First-principles data

Ti2GaC MAX phase in P63/mmc, (10-10) surface, 10.5 Å film / GGA-PBEsol / surface energy per unit area: 2.83 J/m2
Pt-Sn-Bi compound Pt2SnBi in P-6m2, #187, (11-20)-oriented surface, film thickness 10.6 Å / HSE (remark: doubtful: it includes the strain energy of another functional's geometry) / surface energy per unit area: 0.84 J/m2
SrZn2 in P63/mmc, (10-10) surface, 5.0 Å film / HSE12s (remark: doubtful: it includes the strain energy of another functional's geometry) / surface energy per unit area: 0.45 J/m2
Ca-In compound Ca2In3 in Fdd2, #43, (100)-oriented surface, film thickness 10.8 Å / MACE-MPA-0 (machine-learned potential) / surface energy per unit area: 0.62 J/m2
AlSnS2 (aluminum tin sulfide) in R-3m, #166, (11-20)-oriented surface, film thickness 8.6 Å / r²SCAN / surface energy per unit area: 0.49 J/m2
ordered LaGa0.5Al2.5(010) surface in Amm2, #38, film thickness 9.9 Å / GGA-PBEsol / surface energy per unit area: 1.27 J/m2
MoMnAs in F-43m, (110) surface, 9.9 Å film / r²SCAN (remark: doubtful) / surface energy per unit area: 1.91 J/m2
Pb4SnSSe4 in C2/m, (010) surface, 6.4 Å film / revTPSS (remark: doubtful: it includes the strain energy of another functional's geometry) / surface energy per unit area: 0.53 J/m2
Sc4SiPS2(100) surface in I-4m2, #119, film thickness 13.1 Å / GGA-PBEsol / surface energy per unit area: 0.82 J/m2
zinc tin trioxide(010) surface in Pnc2, #30, film thickness 15.6 Å / HSE / surface energy per unit area: 1.20 J/m2
TiPdNiSn in F-43m, (110) surface, 8.8 Å film / HSE (remark: doubtful: it includes the strain energy of another functional's geometry) / surface energy per unit area: 1.54 J/m2
Cu-Al compound Cu4Al3 in R3m, #160, (11-20)-oriented surface, film thickness 4.1 Å / BLYP (remark: doubtful: it includes the strain energy of another functional's geometry) / surface energy per unit area: 0.83 J/m2
Au2Cu2Sn3Bi in P3m1, (11-20) surface, 8.6 Å film / r²SCAN / surface energy per unit area: 0.70 J/m2
CsInBr3 (cesium indium bromide) in P-1, #2, (010)-oriented surface, film thickness 15.0 Å / TPSS (remark: doubtful: it includes the strain energy of another functional's geometry) / surface energy per unit area: 0.08 J/m2
GdRu2B2 (gadolinium ruthenium boride) in Fddd, #70, (010)-oriented surface, film thickness 4.4 Å / PBEsol+SOC / surface energy per unit area: 2.11 J/m2
PtAg3Zn4 in P4/mmm, (110) surface, 10.2 Å film / DFT-LDA (remark: doubtful: it includes the strain energy of another functional's geometry) / surface energy per unit area: 1.54 J/m2